LT-magnesium nickel hydride; DFT (r2SCAN); shear modulus: 40.6 GPa; Young's modulus: 98.6 GPa; Poisson's ratio (μ): 0.22; mass per unit volume: 2.77 g cm⁻³; bulk modulus B: 57.2 GPa; universal anisotropy index A^U: 0.16; vs measured: density = 2.685 g/cm³